Computed values

Crystal, Functional, Work of separation [J/m²], Shortest distance across [Å], Interface dipole [eV]
GaSe (0001) (P6̄m2) on an orthorhombic Y₃TaO₇ (110) substrate, r2SCAN+rVV10, 0.441, 3.12, -0.196